- IrPdNi₂Ge₂ (P4mm): DFT (r2SCAN) density 11.73 g/cc, mean nearest-neighbor separation 2.392 angstrom, unit cell dimension a 3.580 angstrom, length of lattice vector c 6.200 angstrom, average distance from the Ir site to its 13 nearest neighbors 2.817 angstrom
- TiVGe (P4/nmm), +3.6% shear strain between [001] and [110]: DFT (PBEsol) near-Fermi-level density of states (DOS, window half-width ≈ 0.2 eV) 0.545 states/eV per atom, direction-averaged Drude plasma frequency 3.738 eV, orientationally averaged ρλ figure of merit 13.74 10⁻¹⁶ Ω m², strain energy per atom 5.441 meV per atom, τ 3.289 GPa
- LiMgTlO₃ (Imm2): MACE-MPA-0+D3(BJ) (machine-learned potential) E_f -1.85 eV per atom
- InBiO4 (Cmmm), +1.5% biaxial strain in the (001) plane: hybrid DFT (HSE06) theoretical lowest direct band-gap energy E_dir 0.903 eV, strain energy per atom 4.398 meV per atom, mean in-plane stress (negative in compression) 3.508 GPa
- Pb2LaNbO6 (I4/m), on the lattice of Ba2LaNbO6: hybrid DFT (HSE06) theoretical lowest direct band-gap energy E_dir 2.965 eV
- RbLiTeCl₆ (P312): DFT (PBEsol) elastic tensor component C33 15.29 GPa, elastic tensor component C44 6.32 GPa, ν (Hill average) 0.313, isotropic aggregate VP 2.817 km/s, polycrystalline shear wave velocity 1.471 km/s, Debye temperature from elastic constants 156.7 K
- Ga₂Se₂S (Cm), -4.5% biaxial strain in the (100) plane: r2SCAN+D3(BJ) (remark: doubtful) mean in-plane stress (negative in compression) -6.741 GPa
- CdZnS₂ (P3m1): evGW@r2SCAN theoretical electronic band gap 2.95 eV
- Co₄ZrTaSi₄ (Cmmm): TM mean atomic volume 12.8 A^3/atom
- PtPd6Cu (Fm-3m): EAM (force field) lowest ω_opt(Γ) (< 0 if imaginary) 78.44 1/cm
- CsSrH₂F (P4/mmm), +3% biaxial strain in the (001) plane, other dimensions held: DFT (r2SCAN) theoretical electronic band gap 3.26 eV
- SiGeN₂O (P1): DFT (PBEsol) ω_max(Γ) of the simulation cell 934.8 1/cm, mixing energy relative to Ge₂N₂O and Si₂N₂O in the Cc structure -0.135 meV per atom
- Sc₂HfCu (P4/mmm), +1% uniaxial strain along [001]: DFT (LDA) near-Fermi-level density of states (DOS, window half-width ≈ 0.2 eV) 1.079 states/eV per atom, Fermi velocity averaged over the Fermi surface 2.727 10⁵ m/s
- FeAsF₆ (R-3): MACE-MPA-0 (machine-learned potential) (remark: not the ground state; doubtful: it relaxed to a cell whose proportions differ from the given one's by over 8%) K0 75 GPa
- Al2PSb (P-4m2), -2% biaxial strain in the (110) plane: GLLB-SC theoretical lowest direct band-gap energy E_dir 1.193 eV
- ZrTa2Ru (P4mm): DFT (r2SCAN) mean atomic volume 17.8 A^3/atom
- Li₂CaMgCl₆ (R3): DFT (PBEsol) E_f -2.06 eV per atom
- Ga₃NPAs (Imm2): DFT (LDA) mean atomic volume 17.4 A^3/atom
- Sn₄Ge₃PbSi₂ (R3m): MS2 (remark: doubtful: it includes the strain energy of another functional's geometry) E_f 0.21 eV per atom
- Pb₂SnS₃ (Immm), +1% biaxial strain in the (010) plane: hybrid DFT (HSE06) unit cell dimension a 4.226 angstrom, lattice constant b 5.907 angstrom, length of lattice vector c 12.69 angstrom, density 6.601 g/cc, mean nearest-neighbor separation 2.950 angstrom, minimum distance from Pb to its nearest neighbors 2.954 angstrom
- Hf2TiSe3Te3 (P3m1), at 1.5 GPa: HSE06+D3(BJ) near-Fermi-level density of states (DOS, window half-width ≈ 0.2 eV) 0.197 states/eV per atom
- LaIrPt (P-6m2): DFT (PBEsol) lowest ω_opt(Γ) (< 0 if imaginary) 77.55 1/cm
- PtSeSO₈ (Cm): optB88-vdW (remark: doubtful: it includes the strain energy of another functional's geometry) mixing energy relative to PtS₂O₈ and PtSe₂O₈ in the C2/m structure 2.606 meV per atom
- HfVBr₆ (P-31m): PET-OMat-S+D3(BJ) (machine-learned potential) mean atomic volume 29.3 A^3/atom